When a neutral nickel-on-aluminum antisite defect (Ni(Al)) in RuNiGaAl in Pmmm, orthorhombic (supercell size: 32 atoms, reference: pure elements) is calculated with HSE06 (remark: doubtful: it includes the strain energy of another functional's geometry), the formation energy is 1.93 eV.
When a neutral hafnium vacancy (V(Hf)) (next to 4 Ag, 2 Cu and 8 Hf) in Hf2AgCu in P4mm, tetragonal (supercell size: 32 atoms, reference: pure elements) is calculated with r2SCAN, the formation energy is 3.00 eV.
We ran HSE06 on a neutral oxygen vacancy (V(O)) (site 2 of 3) in GeO2 in Ima2, orthorhombic (36-site supercell, μ_Ge at the Ge-rich limit) (remark: doubtful: it includes the strain energy of another functional's geometry) and found that its formation energy is 0.91 eV.
We ran rMS-RPBEl on a neutral hafnium-on-scandium antisite defect (Hf(Sc)) in Sc2HfB6 in P6/mmm, hexagonal (supercell size: 27 atoms, reference: pure elements) (remark: doubtful: it includes the strain energy of another functional's geometry) and found that its formation energy is -0.68 eV.